Computed values

Crystal; Symmetry; Case; Theory; Remark; Result
CoNi; P-3m1, #164; -; LDA; doubtful: it includes the strain energy of another functional's geometry; energy of formation 0.01 eV per atom
Rb2KNaCu2As2; Pm; -; HSE06; -; "lattice constant a 6.326 Å; lattice constant b 5.819 Å; lattice constant c 6.445 Å; density 3.674 g/cm³; mean distance to the nearest neighbour 2.844 Å; β of the conventional cell 103.7 °"
RhCo3Ni2Ga6; I4/mmm, #139; fixed RhCo3Ni2Al6 cell; mBEEF; doubtful; largest spin moment on one atom 1.164 μB
In3BSb4; Amm2; -; MACE-MPA-0 (machine-learned potential); -; "shear modulus (Hill average) 15.96 GPa; Young's modulus (Hill average) 42.95 GPa; Poisson's ratio (Hill average) 0.346; Vickers hardness (empirical estimate) 2.410 GPa; longitudinal speed of sound in a polycrystal 3.477 km/s; transverse speed of sound in a polycrystal 1.689 km/s"
CdZn5Se4Te2; P31m, #157; biaxially strained by +1.6% in the (0001) plane; PBEsol; -; "hole mass (harmonic mean over directions) 0.199 m_e; energy relative to the unstrained cell 4.072 meV/atom; mean in-plane stress, positive in tension 1.724 GPa"
B2 PdAl; Pm-3m; -1% uniaxial strain along [111]; HISS; -; computed band gap 0.00 eV
ordered Sn0.5Si6.5Pb; P-42m, #111; biaxially strained by -2.4% in the (001) plane; vdW-DF-cx; -; computed band gap 0.00 eV
BeTe; P42/mnm; -; r2SCAN; -; energy of formation -0.40 eV per atom